Relaxed structures from a DFT study of these cases:
- C on O's site with added H near the interface of amorphous Al2O3 on amorphous InGaZnO4
- C on O's site near the interface of amorphous Al2O3 on amorphous InGaZnO4

They can include metastable forms and reference structures, such as a clean host or a free molecule. Learned potentials proposed many of the starting structures, and made any amorphous part.

A periodic cell (Al52CGa20HIn20O157Zn20, net moment 1 μB), relaxed in r2SCAN:
271
Lattice="11 0 0 0 11 0 0 0 25.6374" pbc="T T T"
O 7.64 9.536 0.191
Ga 8.305 3.753 0.296
O 0.291 9.908 0.251
C 5.609 7.014 0.529
In 2.569 3.905 0.563
Zn 6.991 0.289 0.708
Zn 3.591 0.511 0.685
O 8.952 5.34 1.064
In 3.568 7.466 1.103
O 1.414 7.7 1.115
In 9.431 9.086 1.08
O 5.924 3.319 1.19
In 10.949 6.131 1.171
Ga 5.552 5.26 1.322
O 9.059 2.671 1.613
O 3.334 9.821 1.632
O 0.392 0.962 1.746
O 3.119 2.152 1.666
Zn 10.961 2.875 1.652
O 3.694 5.213 1.702
Zn 1.47 9.619 1.859
O 0.842 4.463 2.223
O 5.83 0.333 2.336
O 9.64 7.529 2.544
O 8.79 10.598 2.483
Ga 5.796 2.161 2.582
Zn 8.415 5.795 2.925
Ga 10.365 0.299 3.108
O 6.38 5.563 3.051
O 4.307 7.71 3.165
Ga 2.851 2.018 3.465
Zn 8.848 2.894 3.522
O 0.388 9.716 3.503
In 4.262 9.878 3.519
O 1.044 6.719 3.718
O 7.154 2.111 3.842
O 4.594 2.696 3.914
Ga 1.327 4.873 3.994
Ga 10.715 7.967 4
Zn 4.909 4.72 4.084
O 2.906 0.364 4.211
In 7.377 10.948 4.152
O 9.306 4.581 4.263
Zn 2.856 7.133 4.298
O 1.63 3.007 4.368
In 6.038 7.352 4.375
O 10.096 1.476 4.495
O 6.025 9.427 4.485
O 3.153 5.217 4.689
Zn 1.579 10.187 5.049
O 7.935 6.948 5.086
O 2.933 8.84 5.173
Ga 5.697 2.429 5.534
O 8.766 10.074 5.501
O 6.136 4.233 5.605
Zn 0.114 2.94 5.667
O 10.662 8.133 5.801
O 0.792 4.888 5.917
O 6.583 0.908 5.969
In 8.256 5.021 5.983
O 5.055 6.836 6.185
In 9.758 0.552 6.516
In 2.748 4.061 6.455
O 4.116 2.342 6.615
In 8.678 8.263 6.653
O 0.812 10.751 6.745
Zn 0.269 6.523 6.76
O 9.71 2.626 7.045
In 3.848 8.287 6.973
Zn 2.731 0.92 7.098
O 1.473 2.51 7.192
O 4.134 10.393 7.339
Zn 5.638 5.377 7.396
O 9.403 6.308 7.43
O 1.725 7.664 7.634
In 6.328 10.826 7.69
O 7.431 4.436 7.821
O 7.026 8.828 7.834
Ga 0.79 9.279 7.89
O 3.977 4.514 8.095
O 8.412 0.413 8.168
In 8.065 2.554 8.521
Ga 4.384 2.701 8.574
O 10.09 9.036 8.616
O 6.053 1.878 8.655
In 0.222 3.041 8.808
O 3.299 1.162 9.129
Zn 8.533 5.512 9.051
O 4.171 8.322 9.083
Ga 3.849 10.216 9.249
O 5.914 6.108 9.278
O 1.922 9.754 9.348
O 10.911 1.112 9.55
Zn 2.223 7.607 9.602
O 9.427 3.804 9.662
In 6.287 8.141 9.669
O 5.665 10.396 9.852
O 1.683 3.883 10.007
In 9.319 10.932 10.022
Zn 1.612 0.513 10.103
Ga 9.965 7.895 10.133
O 8.297 7.066 10.24
Ga 4.655 5.267 10.303
O 4.531 3.396 10.404
O 0.464 6.917 10.388
Zn 6.079 1.29 10.565
O 8.031 1.518 10.599
O 3.173 6.388 10.763
Ga 2.866 2.988 11.196
O 9.74 9.361 11.303
In 1.2 5.317 11.593
O 2.166 1.379 11.692
In 9.183 2.851 11.717
O 3.388 9.348 11.798
O 5.415 5.909 11.999
Zn 7.501 6.266 11.959
Ga 4.217 7.488 11.958
O 5.897 8.462 11.959
O 5.195 1.215 12.247
O 10.953 3.671 12.252
Zn 5.021 10.312 12.342
O 8.108 4.529 12.392
O 2.821 4.213 12.542
O 10.103 1.055 12.742
Ga 0.924 1.258 13.023
Ga 9.795 8.928 13.101
O 8.308 7.729 13.223
Ga 2.295 9.119 13.295
Zn 4.351 4.875 13.406
O 0.551 8.275 13.399
O 3.253 7.356 13.495
O 0.604 5.606 13.643
Ga 5.923 2.03 13.682
O 7.778 2.176 13.763
Ga 6.698 8.431 13.755
O 1.529 10.744 13.887
O 5.867 3.835 14.023
Al 0.065 3.988 14.035
Al 7.75 4.049 14.049
O 6.264 10.185 14.047
O 0.981 2.502 14.329
Al 0.666 6.989 14.633
O 9.492 9.928 14.593
In 9.312 1.062 14.767
O 9.445 3.805 14.827
O 7.472 5.568 15.035
O 3.13 9.24 15.089
O 5.743 7.601 15.211
O 4.127 5.697 15.325
Al 3.654 7.512 15.304
O 5.322 1.443 15.373
O 10.227 7.243 15.6
Al 1.954 10.442 15.619
Al 6.196 10.926 15.649
O 1.985 6.785 15.745
O 3.078 3.399 15.816
Al 5.827 5.681 15.806
Al 8.667 6.488 16.015
Al 1.415 2.517 16.068
O 0.675 4.263 16.091
Al 2.46 5.049 16.063
Al 9.839 8.977 16.065
O 7.835 0.307 16.21
O 2.256 0.994 16.295
O 8.194 8.232 16.346
Al 4.603 2.761 16.396
O 0.483 9.669 16.354
O 10.54 1.869 16.465
Al 9.837 3.578 16.646
O 5.749 4.1 16.77
O 5.544 9.753 16.78
Al 6.516 8.211 16.907
O 8.086 2.818 17.212
O 8.951 5.155 17.178
O 3.973 7.668 17.278
O 6.651 6.38 17.363
Al 7.299 4.339 17.588
O 2.739 10.168 17.699
Al 7.906 1.163 17.752
O 2.533 5.208 17.838
Al 4.199 9.316 17.824
O 4.293 1.942 17.917
O 1.545 2.573 18.049
Al 2.639 1.054 18.129
Al 0.995 9.587 18.061
Al 2.733 6.878 18.3
O 10.328 3.515 18.487
O 10.183 9.094 18.526
O 6.49 0.562 18.634
Al 10.889 1.789 18.624
Al 1.165 4.299 18.612
O 1.377 7.952 18.551
O 9.324 0.821 18.742
O 6.748 8.508 18.69
O 0.871 0.201 18.822
O 0.14 5.747 18.903
Al 7.217 6.807 19.119
Al 9.477 5.041 19.207
O 7.505 4.722 19.311
O 8.951 6.829 19.326
Al 10.701 7.442 19.263
Al 5.113 1.534 19.455
O 4.556 9.359 19.613
Al 9.486 10.305 19.634
Al 6.39 9.982 19.765
O 3.33 0.905 19.882
O 3.462 6.735 19.915
O 1.915 4.21 20.317
O 5.947 6.376 20.31
O 0.448 1.914 20.439
O 5.942 2.848 20.463
O 7.998 10.184 20.488
Al 0.985 0.197 20.704
Al 6.261 4.637 20.732
Al 4.847 7.776 20.691
O 5.568 0.373 20.856
O 9.791 4.695 20.942
O 2.092 9.754 20.857
Al 3.772 10.495 20.93
Al 2.913 5.485 21.022
O 0.098 7.489 20.994
O 10.454 10.367 21.061
O 6.21 8.775 21.412
Al 1.311 2.989 21.468
Al 6.6 1.663 21.808
O 4.325 4.681 21.8
Al 0.053 5.789 21.805
Al 1.658 8.177 21.775
O 3.644 8.185 22.003
O 1.815 6.291 22.132
Al 7.588 9.617 22.115
O 8.255 2.358 22.249
O 7.226 4.905 22.247
Al 8.895 4.184 22.397
O 1.009 0.46 22.518
O 2.696 2.422 22.499
O 0.491 3.992 22.634
O 3.883 10.907 22.754
H 4.625 5.809 22.851
Al 10.604 10.252 22.856
O 7.005 0.12 22.965
Al 4.119 3.329 22.953
O 9.062 9.098 22.968
O 5.578 2.35 23.11
O 9.797 5.942 23.088
Al 2.474 0.815 23.308
O 0.734 8.854 23.261
O 5.075 6.432 23.493
Al 9.322 7.489 23.737
Al 4.162 8.026 23.658
Al 5.382 10.899 23.738
Al 6.713 5.722 23.759
Al 8.731 1.718 23.869
O 7.607 7.199 24.12
O 10.029 0.53 24.176
O 9.38 3.508 24.183
O 5.444 9.16 24.179
Al 0.152 3.918 24.333
O 4.093 3.547 24.706
O 2.801 8.089 24.702
O 6.818 4.364 24.852
O 2.167 0.51 24.97
Al 5.795 2.716 24.995
Al 1.046 8.403 25.005
O 5.21 0.856 25.231
O 7.541 1.888 25.185
O 1.025 5.136 25.235
O 10.275 7.667 25.229
Al 6.633 8.274 25.194
O 0.633 2.567 25.363
Al 0.465 0.734 25.517

A periodic cell (Al52CGa20HIn20O157Zn20, net moment 1 μB), relaxed in r2SCAN:
271
Lattice="11 0 0 0 11 0 0 0 25.6374" pbc="T T T"
O 7.612 9.517 0.173
O 0.289 9.928 0.241
Ga 8.302 3.771 0.269
In 2.482 3.781 0.418
C 5.617 7.032 0.596
Zn 6.94 0.265 0.66
Zn 3.588 0.524 0.67
In 3.609 7.639 1.022
In 9.408 9.086 1.049
O 8.972 5.336 1.081
O 1.436 7.72 1.106
O 5.873 3.308 1.2
In 10.965 6.156 1.162
Ga 5.662 5.246 1.273
O 9.011 2.685 1.621
Zn 10.903 2.899 1.649
O 3.649 5.16 1.592
O 3.328 9.839 1.627
O 0.367 0.991 1.731
O 3.098 2.163 1.664
Zn 1.453 9.633 1.845
O 0.843 4.46 2.214
O 5.821 0.315 2.328
H 3.377 5.079 2.522
O 9.64 7.539 2.541
O 8.804 10.577 2.488
Ga 5.805 2.141 2.583
Zn 8.455 5.79 2.947
Ga 10.371 0.3 3.101
O 6.394 5.508 3.057
O 4.298 7.69 3.145
Ga 2.853 2.013 3.463
Zn 8.834 2.884 3.537
O 0.401 9.724 3.504
In 4.268 9.867 3.518
O 1.029 6.714 3.71
O 7.153 2.074 3.852
O 4.604 2.68 3.918
Ga 1.224 4.862 4.002
Ga 10.711 7.982 3.992
In 7.401 10.908 4.141
O 2.905 0.349 4.188
Zn 5.045 4.686 4.233
O 9.358 4.558 4.28
Zn 2.847 7.121 4.28
In 6.048 7.336 4.346
O 1.63 2.995 4.384
O 10.091 1.46 4.502
O 3.177 5.166 4.492
O 6.036 9.399 4.467
O 7.933 6.903 5.095
Zn 1.593 10.17 5.053
O 2.947 8.819 5.168
Ga 5.71 2.343 5.537
O 8.782 10.046 5.511
Zn 0.107 2.903 5.677
O 6.215 4.132 5.67
O 10.674 8.117 5.793
O 0.83 4.892 5.91
O 6.605 0.835 5.966
In 8.308 4.988 6.019
O 5.031 6.76 6.14
In 2.766 3.998 6.347
In 9.75 0.533 6.537
O 4.109 2.272 6.576
In 8.696 8.237 6.663
O 0.823 10.741 6.744
Zn 0.307 6.527 6.768
O 9.684 2.627 7.034
In 3.875 8.255 6.966
Zn 2.712 0.889 7.108
O 1.465 2.501 7.182
O 4.139 10.364 7.332
Zn 5.649 5.361 7.437
O 9.449 6.284 7.434
O 1.748 7.661 7.631
In 6.342 10.797 7.707
O 7.021 8.786 7.826
O 7.453 4.466 7.868
Ga 0.803 9.273 7.897
O 3.961 4.475 7.989
O 8.416 0.404 8.197
In 8.062 2.56 8.537
Ga 4.372 2.7 8.543
O 6.048 1.881 8.632
O 10.098 9.013 8.594
In 0.243 3.036 8.814
O 3.301 1.154 9.117
Zn 8.592 5.509 9.079
O 4.182 8.308 9.078
Ga 3.855 10.201 9.239
O 5.883 6.097 9.302
O 1.932 9.743 9.355
O 10.929 1.09 9.511
Zn 2.239 7.586 9.601
O 9.454 3.791 9.67
In 6.292 8.127 9.683
O 5.672 10.395 9.838
O 1.69 3.887 10.015
Zn 1.622 0.5 10.112
Ga 9.977 7.903 10.128
In 9.325 10.968 10.07
O 8.307 7.067 10.242
O 4.524 3.405 10.373
Ga 4.681 5.268 10.392
O 0.469 6.911 10.38
Zn 6.062 1.297 10.551
O 8.018 1.547 10.603
O 3.183 6.394 10.787
Ga 2.872 2.987 11.196
O 9.753 9.366 11.297
In 1.201 5.316 11.604
O 2.165 1.381 11.691
In 9.182 2.862 11.741
O 3.388 9.361 11.811
O 5.427 5.924 12.047
Zn 7.524 6.29 11.988
Ga 4.217 7.508 11.979
O 5.898 8.475 11.958
O 5.191 1.228 12.239
O 10.959 3.67 12.269
O 8.11 4.544 12.394
Zn 5.011 10.327 12.366
O 2.842 4.217 12.535
O 10.103 1.044 12.716
Ga 0.922 1.258 13.026
Ga 9.802 8.944 13.103
O 8.306 7.759 13.216
Ga 2.292 9.127 13.311
O 0.549 8.281 13.401
Zn 4.341 4.883 13.452
O 3.249 7.364 13.507
O 0.596 5.615 13.639
Ga 5.927 2.033 13.681
O 7.784 2.182 13.744
Ga 6.695 8.445 13.768
O 1.526 10.752 13.9
O 5.872 3.835 14.019
O 6.257 10.202 14.049
Al 0.069 3.997 14.062
Al 7.746 4.063 14.053
O 0.976 2.497 14.332
Al 0.657 6.993 14.638
O 9.497 9.946 14.591
In 9.312 1.076 14.771
O 9.435 3.8 14.83
O 7.469 5.59 15.022
O 3.13 9.251 15.093
O 5.74 7.618 15.212
O 4.131 5.709 15.338
Al 3.651 7.524 15.32
O 5.32 1.455 15.372
O 10.214 7.249 15.6
Al 1.957 10.45 15.64
O 1.98 6.791 15.74
Al 6.189 10.937 15.658
O 3.078 3.413 15.817
Al 5.833 5.702 15.819
Al 8.65 6.501 16.034
Al 1.414 2.527 16.074
O 0.671 4.274 16.06
Al 2.454 5.061 16.074
Al 9.839 8.987 16.063
O 7.831 0.317 16.208
O 2.257 1.008 16.303
O 8.192 8.257 16.341
Al 4.6 2.77 16.406
O 0.479 9.676 16.363
O 10.537 1.879 16.466
Al 9.821 3.581 16.656
O 5.749 4.113 16.77
O 5.535 9.759 16.781
Al 6.522 8.231 16.921
O 8.077 2.814 17.222
O 8.934 5.153 17.176
O 3.966 7.674 17.282
O 6.659 6.403 17.353
Al 7.289 4.33 17.612
O 2.735 10.172 17.692
Al 7.899 1.159 17.762
O 2.525 5.221 17.845
Al 4.197 9.321 17.837
O 4.294 1.947 17.923
Al 2.637 1.063 18.14
O 1.543 2.595 18.05
Al 0.992 9.594 18.076
Al 2.737 6.886 18.324
O 10.319 3.523 18.489
O 10.189 9.105 18.544
O 6.484 0.544 18.632
Al 10.887 1.801 18.629
Al 1.162 4.316 18.637
O 1.375 7.957 18.551
O 9.324 0.826 18.744
O 6.761 8.517 18.696
O 0.874 0.221 18.818
O 0.123 5.755 18.885
Al 7.213 6.803 19.132
Al 9.463 5.053 19.214
O 7.483 4.748 19.319
O 8.95 6.843 19.324
Al 10.701 7.447 19.268
Al 5.117 1.522 19.463
O 4.559 9.357 19.616
Al 9.48 10.314 19.643
Al 6.388 9.978 19.782
O 3.334 0.895 19.887
O 3.46 6.755 19.935
O 1.893 4.257 20.337
O 5.945 6.399 20.311
O 0.458 1.934 20.438
O 5.989 2.817 20.433
O 7.998 10.197 20.502
Al 0.985 0.216 20.706
Al 4.853 7.775 20.724
Al 6.162 4.642 20.767
O 2.065 9.765 20.837
O 5.57 0.363 20.869
O 9.784 4.713 20.946
Al 3.76 10.47 20.945
O 0.113 7.479 20.996
Al 2.962 5.492 21.052
O 10.449 10.395 21.068
O 6.217 8.787 21.426
Al 1.321 3.008 21.468
O 4.388 4.59 21.631
Al 6.599 1.675 21.794
Al 0.08 5.782 21.808
Al 1.67 8.185 21.769
O 3.635 8.273 21.987
Al 7.593 9.627 22.128
O 8.26 2.357 22.235
O 1.845 6.301 22.153
O 7.199 4.894 22.253
Al 8.855 4.193 22.374
O 1.013 0.482 22.524
O 2.706 2.47 22.508
O 0.487 3.997 22.631
O 3.874 10.947 22.753
Al 4.15 3.393 22.916
Al 10.605 10.261 22.853
O 7.014 0.136 22.987
O 9.066 9.096 22.977
O 5.596 2.391 23.106
O 9.842 5.931 23.115
Al 2.48 0.863 23.302
O 0.732 8.869 23.25
O 5.045 6.467 23.584
Al 4.172 7.955 23.625
Al 6.592 5.744 23.719
Al 9.314 7.473 23.739
Al 5.369 10.886 23.727
Al 8.694 1.705 23.851
O 7.618 7.162 24.129
O 10.018 0.546 24.177
O 9.336 3.52 24.179
O 5.415 9.169 24.191
Al 0.086 3.98 24.307
O 4.079 3.542 24.692
O 2.804 8.16 24.685
O 6.769 4.416 24.908
O 2.155 0.587 24.974
Al 5.783 2.724 24.982
Al 1.047 8.425 24.985
O 5.199 0.863 25.218
O 7.522 1.907 25.184
O 1.013 5.152 25.224
O 10.283 7.676 25.23
Al 6.609 8.239 25.151
O 0.593 2.614 25.351
Al 0.44 0.757 25.499

A periodic cell (Al52CGa20HIn20O157Zn20, net moment 1 μB), relaxed in r2SCAN:
271
Lattice="11 0 0 0 11 0 0 0 25.6374" pbc="T T T"
O 7.626 9.533 0.18
Ga 8.292 3.798 0.302
O 0.296 9.931 0.251
C 5.607 7.015 0.539
In 2.588 3.926 0.553
Zn 6.997 0.295 0.703
Zn 3.6 0.529 0.691
O 8.955 5.372 1.076
In 3.574 7.484 1.09
O 1.427 7.725 1.129
In 9.421 9.103 1.068
O 5.944 3.339 1.191
In 10.958 6.158 1.197
Ga 5.552 5.27 1.329
O 9.057 2.703 1.606
Zn 10.959 2.907 1.649
O 3.333 9.845 1.635
O 3.128 2.172 1.666
O 3.7 5.208 1.737
O 0.398 0.993 1.751
Zn 1.47 9.635 1.863
O 0.839 4.484 2.239
O 5.838 0.348 2.34
O 8.787 10.624 2.469
Ga 5.798 2.178 2.578
O 9.638 7.561 2.55
Zn 8.412 5.823 2.932
Ga 10.361 0.321 3.099
O 6.38 5.578 3.061
O 4.299 7.729 3.167
Ga 2.852 2.037 3.462
Zn 8.842 2.918 3.513
O 0.384 9.742 3.508
In 4.261 9.894 3.519
O 1.026 6.737 3.729
O 7.152 2.132 3.846
O 4.595 2.712 3.912
Ga 1.322 4.89 4.006
Ga 10.706 7.997 4.008
Zn 4.888 4.737 4.068
In 7.37 10.964 4.143
O 2.913 0.386 4.219
O 9.303 4.598 4.267
Zn 2.841 7.156 4.286
O 1.64 3.023 4.379
In 6.031 7.366 4.371
O 10.093 1.494 4.492
O 6.02 9.443 4.493
O 3.144 5.244 4.705
Zn 1.579 10.213 5.047
O 7.932 6.966 5.081
O 2.923 8.857 5.178
Ga 5.703 2.447 5.527
O 8.761 10.082 5.487
O 6.123 4.256 5.604
Zn 0.112 2.948 5.664
O 10.659 8.153 5.813
O 0.785 4.894 5.927
O 6.589 0.927 5.97
In 8.242 5.038 5.977
O 5.064 6.855 6.192
In 9.752 0.559 6.501
In 2.748 4.071 6.458
O 4.123 2.356 6.617
In 8.668 8.277 6.65
O 0.805 10.763 6.746
Zn 0.258 6.531 6.758
In 3.84 8.294 6.97
Zn 2.736 0.93 7.09
O 9.716 2.626 7.05
O 1.478 2.515 7.191
O 4.136 10.401 7.338
Zn 5.633 5.383 7.39
O 9.39 6.321 7.43
O 1.721 7.665 7.634
In 6.323 10.838 7.686
O 7.428 4.434 7.817
O 7.026 8.845 7.841
Ga 0.784 9.281 7.875
O 3.976 4.522 8.108
O 8.412 0.417 8.161
In 8.065 2.556 8.517
Ga 4.384 2.704 8.573
O 10.087 9.041 8.613
O 6.052 1.879 8.661
In 0.221 3.042 8.8
Zn 8.525 5.514 9.045
O 3.295 1.168 9.129
O 4.165 8.326 9.083
Ga 3.845 10.222 9.245
O 5.912 6.112 9.275
O 1.917 9.758 9.341
O 10.904 1.128 9.576
Zn 2.216 7.612 9.603
O 9.427 3.81 9.66
In 6.279 8.145 9.666
O 5.653 10.401 9.866
O 1.683 3.876 10.008
In 9.316 10.928 10.011
Zn 1.607 0.514 10.098
Ga 9.961 7.889 10.119
O 8.291 7.064 10.239
Ga 4.643 5.267 10.285
O 4.532 3.394 10.408
O 0.458 6.911 10.387
Zn 6.077 1.299 10.573
O 8.031 1.517 10.596
O 3.164 6.386 10.763
Ga 2.867 2.979 11.194
O 9.739 9.355 11.29
In 1.198 5.306 11.588
O 2.174 1.366 11.694
In 9.194 2.849 11.701
O 3.38 9.341 11.805
O 5.408 5.905 11.993
Zn 7.495 6.253 11.951
Ga 4.21 7.482 11.959
O 5.888 8.46 11.961
O 5.196 1.214 12.26
O 10.969 3.645 12.259
Zn 5.019 10.311 12.324
O 8.112 4.519 12.389
O 2.817 4.199 12.546
O 10.101 1.051 12.733
Ga 0.92 1.254 13.013
Ga 9.792 8.911 13.079
O 8.299 7.722 13.216
Ga 2.291 9.111 13.301
Zn 4.353 4.862 13.393
O 0.55 8.262 13.397
O 3.25 7.355 13.502
O 0.605 5.588 13.639
Ga 5.917 2.024 13.701
Ga 6.689 8.425 13.75
O 7.771 2.168 13.774
O 1.515 10.734 13.888
O 5.868 3.833 14.031
Al 0.074 3.969 14.043
Al 7.755 4.038 14.046
O 6.25 10.174 14.062
O 0.971 2.469 14.348
Al 0.669 6.97 14.626
O 9.497 9.927 14.562
In 9.319 1.063 14.753
O 9.448 3.794 14.825
O 7.471 5.56 15.027
O 3.097 9.221 15.121
O 5.733 7.592 15.211
O 4.12 5.678 15.325
Al 3.642 7.492 15.31
O 5.325 1.436 15.399
O 10.223 7.233 15.58
Al 1.914 10.43 15.616
O 1.977 6.759 15.749
Al 6.197 10.916 15.661
O 3.072 3.37 15.832
Al 5.823 5.654 15.795
Al 8.667 6.477 16.007
Al 9.834 8.967 16.016
Al 1.409 2.491 16.09
O 0.671 4.243 16.085
Al 2.455 5.024 16.068
O 7.849 0.29 16.202
O 2.239 0.959 16.332
O 8.197 8.229 16.329
Al 4.595 2.744 16.428
O 0.455 9.668 16.384
O 10.524 1.856 16.485
Al 9.837 3.581 16.649
O 5.742 4.088 16.783
O 5.538 9.742 16.804
Al 6.518 8.191 16.888
O 8.091 2.83 17.19
O 8.948 5.157 17.177
O 6.65 6.374 17.349
O 3.961 7.638 17.29
Al 7.295 4.34 17.598
Al 7.942 1.183 17.717
O 2.527 5.183 17.844
Al 4.186 9.278 17.833
O 2.738 10.147 17.779
O 4.27 1.934 17.952
O 1.537 2.566 18.069
Al 0.978 9.582 18.1
Al 2.626 1.03 18.169
Al 2.702 6.854 18.297
O 10.313 3.509 18.497
O 1.357 7.931 18.536
O 6.495 0.607 18.565
Al 10.877 1.79 18.646
Al 1.159 4.291 18.639
O 10.195 9.096 18.607
O 6.782 8.511 18.667
O 0.855 0.212 18.841
O 9.298 0.815 18.782
O 0.13 5.736 18.904
Al 7.22 6.785 19.108
Al 9.468 5.033 19.233
O 7.481 4.73 19.317
O 8.948 6.821 19.336
Al 10.695 7.428 19.28
Al 5.093 1.526 19.49
O 4.644 9.303 19.642
Al 6.418 10.086 19.556
Al 9.463 10.295 19.673
O 3.351 0.852 19.921
O 3.416 6.738 19.929
O 1.892 4.24 20.341
O 5.92 6.391 20.262
O 0.451 1.935 20.456
O 5.989 2.792 20.455
O 7.933 10.05 20.468
Al 0.963 0.214 20.723
Al 4.784 7.714 20.661
O 5.626 0.287 20.82
Al 6.167 4.631 20.769
O 2.031 9.742 20.822
O 9.802 4.692 20.962
O 0.1 7.474 21.009
Al 3.748 10.405 20.979
Al 2.95 5.466 21.059
O 10.393 10.444 21.116
Al 1.316 3.007 21.489
O 4.39 4.581 21.632
O 6.363 8.478 21.726
Al 6.62 1.662 21.817
Al 0.084 5.78 21.829
Al 1.637 8.19 21.779
O 3.69 8.363 21.961
O 7.209 4.923 22.235
O 1.867 6.33 22.15
Al 7.66 9.656 22.159
O 8.268 2.365 22.269
Al 8.865 4.223 22.406
H 6.261 7.78 22.406
O 1.041 0.475 22.524
O 2.71 2.473 22.516
O 0.531 4.035 22.656
O 3.897 10.966 22.749
Al 4.156 3.385 22.933
Al 10.628 10.286 22.9
O 6.993 0.116 22.956
O 9.101 9.12 23.016
O 5.587 2.354 23.104
O 9.819 5.953 23.099
Al 2.498 0.871 23.316
O 0.747 8.88 23.264
O 5.15 6.588 23.392
Al 4.161 7.997 23.643
Al 6.615 5.744 23.742
Al 9.326 7.484 23.765
Al 5.372 10.924 23.762
Al 8.769 1.774 23.894
O 7.621 7.194 24.129
O 10.054 0.57 24.191
O 9.391 3.544 24.19
O 5.399 9.206 24.222
Al 0.159 3.962 24.348
O 4.113 3.579 24.695
O 2.792 8.084 24.686
O 6.817 4.377 24.834
O 2.179 0.544 24.973
Al 5.808 2.738 24.988
Al 1.055 8.416 25.01
O 5.216 0.893 25.245
O 7.552 1.9 25.183
O 10.294 7.679 25.242
Al 6.605 8.268 25.176
O 1.036 5.17 25.258
O 0.644 2.601 25.367
Al 0.483 0.764 25.53
